Q: What does r²SCAN give for a Ga atom (bonded to 4 O; 3.69 Å from the defect) at interstitial H (charge -1; as H on metal; nearest metals Ga at 1.6 Å, Zn at 1.7 Å, In at 3.3 Å, Ga at 3.4 Å and In at 3.4 Å) in low-density a-InGaZnO₄ (ρ = 5.24 g/cm³) (remark: such values missed their lab check; a learned potential made the glass; usually not the lowest form at this charge)?
A: The ⁷¹Ga quadrupolar coupling constant C_Q is -15.6 MHz and the quadrupolar asymmetry parameter η_Q is 0.57.